Computed values

The (001) facet of Ba2CaO9Ti3 in P4/mmm was studied in band alignment (HSE06, as a correction to r2SCAN+rVV10) (remark: from the mean of two faces 3.3 eV apart; about 1.8 eV less on a face of like energy; the crystal distorts in a learned potential), where its HSE06 conduction band offset relative to GaAs for the most stable surface equals 1.91 eV.

Within band alignment (HSE06, as a correction to r2SCAN+rVV10), the (110) surface of Tl3TaSe2S2 in P-421m (against: GaAs) (remark: the crystal distorts in a learned potential) is found to have a HSE06 conduction band offset relative to GaAs for the most stable surface of 1.09 eV, a hole barrier height Φ_h from GaAs (HSE06, most stable facet) of 0.45 eV and a minimum band offset relative to GaAs (HSE06) of 0.45 eV.